With r2SCAN, we obtain for Na$_2$ThOs$_4$Si$_2$P$_2$ (P4/nmm, tetragonal) a shear modulus μ of 58 GPa and a modulus of elasticity in tension of 149 GPa.

With r2SCAN+rVV10, we obtain for SnS$_2$ (R$\bar{3}$m, rhombohedral) a shear modulus μ of 23 GPa and a modulus of elasticity in tension of 57 GPa.

With r2SCAN+rVV10, we obtain for LiIn$_5$Se$_4$S$_4$ (F$\bar{4}$3m, cubic) a shear modulus μ of 22 GPa and a modulus of elasticity in tension of 59 GPa.

With r2SCAN+rVV10, we obtain for BeCl2 (R3m) a shear modulus μ of 16 GPa and a modulus of elasticity in tension of 41 GPa.

Calculations on LaCu5Sn (Pnma) with r2SCAN yield a shear modulus μ of 47 GPa and a modulus of elasticity in tension of 123 GPa.

With r2SCAN, we obtain for ErZnSi (P63/mmc) a shear modulus μ of 71 GPa and a modulus of elasticity in tension of 171 GPa.

With r2SCAN+rVV10, we obtain for In$_2$Ga$_3$AlAs$_6$ (Pc, monoclinic) a shear modulus μ of 40 GPa and a modulus of elasticity in tension of 100 GPa.

With PBEsol, we obtain for Ti5SiSb3 (P63/mcm) a shear modulus μ of 82 GPa and a modulus of elasticity in tension of 204 GPa.

With r2SCAN, we obtain for CsTb$_7$Ni$_4$Cu$_{12}$Si$_{14}$Bi$_2$ (P4/mmm, tetragonal) a shear modulus μ of 54 GPa and a modulus of elasticity in tension of 134 GPa.

Calculations on TaFeB (P-62m) with r2SCAN yield a shear modulus μ of 186 GPa and a modulus of elasticity in tension of 452 GPa.

With PBEsol, we obtain for rutile VO2 (P42/mnm) a shear modulus μ of 117 GPa and a modulus of elasticity in tension of 303 GPa.

With r2SCAN, we obtain for Ni$_5$AlGe (P4/mmm, tetragonal) a shear modulus μ of 77 GPa and a modulus of elasticity in tension of 203 GPa.